Calculated properties

hydroxylated α-cristobalite SiO₂(101) with 4.9 single silanols per nm², reaction O-BCl2* + NH3 → O-BCl(NH2)* + HCl (co-reactant's ligand exchange; following O-H* + BCl3 → O-BCl2* + HCl; the grafted B is bonded to one O of the surface), A = 1.63 nm² per surface cell | r2SCAN+rVV10 (remark: this method missed its lab check on barriers) | energy barrier measured from the adsorbed state: 1.01 eV | apparent barrier referenced to separated reactants: -0.56 eV
stepped Si(001)-(2×1) with rebonded SB steps, H-terminated except at the reaction site, reaction H2O(g) → OH* + H* (dissociative adsorption) at the two atoms of the upper terrace's last dimer (bare Si and bare Si), A = 4.73 nm² per surface cell | r2SCAN+rVV10 (remark: this method missed its lab check on barriers) | energy barrier measured from the adsorbed state: 0.16 eV | apparent barrier referenced to separated reactants: -0.49 eV | reverse activation barrier E_a(rev): 2.22 eV